{"compound": "MgCdZnTe3", "space_group": "R3m, rhombohedral", "method": "r2SCAN+rVV10", "calculated band gap [eV]": 1.54}
{"compound": "BaSrZnSb2", "space_group": "Cmc21, orthorhombic", "method": "PBEsol", "volume [Å³/atom]": 32.6}
{"compound": "MoNi2Al", "space_group": "P63/mmc, hexagonal", "method": "r2SCAN", "formation energy [eV/atom]": -0.18}
{"compound": "HfRhIrSn", "space_group": "F-43m, cubic", "method": "SevenNet-0 (machine-learned potential)", "volume [Å³/atom]": 17.3}
{"compound": "MgMn2O8", "space_group": "P-3m1, trigonal", "method": "optB88-vdW", "formation energy [eV/atom]": -1.78}
{"compound": "VCoSi", "space_group": "F-43m, cubic", "method": "AM05", "bulk modulus [GPa]": 209}
{"compound": "RbAg2RhF6", "space_group": "R-3", "system": "-0.8% biaxial strain in the (11-20) plane", "method": "PBEsol", "lowest optical phonon at the zone centre (negative if imaginary) [cm⁻¹]": 57.43, "mean electronic relative permittivity": 3.197, "long-wavelength refractive index (mean over directions)": 1.788}
{"compound": "NaYSeTe", "space_group": "R3m, rhombohedral", "method": "LDA", "calculated smallest direct gap [eV]": 2.132}
{"compound": "rutile iridium dioxide", "system": "uniaxial [001] strain of +3%, laterally clamped", "method": "HSE06", "density of states within about 0.2 eV of the Fermi level [states/eV per atom]": 0.405}
{"compound": "Cd5HgS2Te4", "space_group": "P3m1, trigonal", "method": "HSE06", "lattice constant a [Å]": 4.489, "lattice constant c [Å]": 21.93, "density [g/cm³]": 5.803, "mean distance to the nearest neighbour [Å]": 2.704}
{"compound": "CuC2N3 (copper(I) dicyanamide)", "space_group": "Cmcm, orthorhombic", "system": "(010)-plane biaxial strain: +1%", "method": "rVV10", "lowest optical phonon at the zone centre (negative if imaginary) [cm⁻¹]": 12.28}
{"compound": "Sc3HF2Br3I3", "space_group": "Cm", "method": "HSE06+D3(BJ)", "remark": "doubtful", "electron effective mass [m_e]": 0.97}